FeVSb(11$\bar{2}$0) slab (space group P6$_3$/mmc), t$_{film}$ = 4.3 Å by DFT (PBEsol) (remark: doubtful) → density of states within about 0.2 eV of the Fermi energy 1.140 states/eV per atom, electron spin polarization in an energy window around E$_F$ -16.60 %, largest local magnetic moment (spin contribution) 2.012 μB
AuCu5Sn6 (space group P-31m), (11-20) surface, 7.2 Å film by HSE06 hybrid DFT → density of states within about 0.2 eV of the Fermi energy 0.417 states/eV per atom